Calculated properties

1. zincblende gallium monoarsenide, C atom occupying a Ga lattice site: r2SCAN meta-GGA distance between C and its nearest neighbor As in the +1 charge state 2.12 angstrom, off-centre displacement of the C atom at charge +1 0.03 angstrom, distance between C and its nearest neighbor As in the 0 charge state 2.13 angstrom, off-centre displacement of the C atom at charge 0 0.03 angstrom, distance between C and its nearest neighbor As in the -1 charge state 2.13 angstrom, off-centre displacement of the C atom at charge -1 0.05 angstrom